First-principles data

CdPbTe2 (Cm, No. 8) | MS2 (remark: doubtful: it includes the strain energy of another functional's geometry) | E_f -0.3 eV atom⁻¹
Rh2ReYSi2 (Cmmm, No. 65) | PET-OMat-S (machine-learned potential) | E_f -0.7 eV atom⁻¹
Al3Cu2Pt (Fmm2, No. 42) | r2SCAN | E_f -0.3 eV atom⁻¹
TaTi2ZrSi8 (Pmm2, No. 25) | WC (remark: doubtful: it includes the strain energy of another functional's geometry) | E_f -0.6 eV atom⁻¹
SbBN2 (R3m, No. 160) | LDA (remark: doubtful: it includes the strain energy of another functional's geometry) | E_f 0.1 eV atom⁻¹
InAl2As2Bi (P3m1, No. 156) | PBEsol | E_f -0.1 eV atom⁻¹
ScSbSTe2, freestanding sheet | PBEsol | E_f -0.8 eV atom⁻¹
CrVN2 (P6_3/mmc, No. 194) | PBE (remark: doubtful) | E_f -0.8 eV atom⁻¹
Mg6S5Se (P3m1, No. 156) | SevenNet-0 (machine-learned potential) | E_f -1.4 eV atom⁻¹
GaSc2Y2N5 (R3m, No. 160) | r2SCAN (remark: doubtful: it includes the strain energy of another functional's geometry) | E_f -1.6 eV atom⁻¹
Na2VNbO6 (Fm-3m) | rSCAN | E_f -2.5 eV atom⁻¹
κ-carbide AlFe3C | LAK (remark: doubtful: it includes the strain energy of another functional's geometry) | E_f 0.3 eV atom⁻¹
Ni5La2B2 (R-3m, No. 166) | PBE | E_f -0.4 eV atom⁻¹
ScAgCs2Cl6 (Fm-3m, No. 225) | SevenNet-0 (machine-learned potential) | E_f -1.9 eV atom⁻¹
In4P2AsSb (R3m, No. 160) | PBE | E_f -0.2 eV atom⁻¹
rutile SnO2 (P42/mnm) | PBE | E_f -1.4 eV atom⁻¹ [lab value: formation enthalpy -577.63 kJ/mol (tetragonal, 298 K)]
ZnCdSe2 (R3m, No. 160) | LDA | E_f -0.5 eV atom⁻¹
VTaO5 (Cmmm, No. 65) | r2SCAN+rVV10 | E_f -2.5 eV atom⁻¹
Pb7C (Amm2, No. 38) | PW91 | E_f 0.5 eV atom⁻¹
In6GeS (P-6m2, No. 187) | PBEsol (remark: doubtful: it includes the strain energy of another functional's geometry) | E_f 0.1 eV atom⁻¹
Mn5Li4Sb3O16 (Cm, No. 8) | PBE+U | E_f -2.1 eV atom⁻¹
LiBiO3 (lithium bismuthate) (R-3c, No. 167) | PBE+D3 | E_f -1.2 eV atom⁻¹
GaB2Al3N6 (P31m, No. 157) | LDA (remark: doubtful: it includes the strain energy of another functional's geometry) | E_f -1.4 eV atom⁻¹
Ga4TeSe3 (P3m1) | r2SCAN+rVV10 (remark: doubtful: it includes the strain energy of another functional's geometry) | E_f -0.6 eV atom⁻¹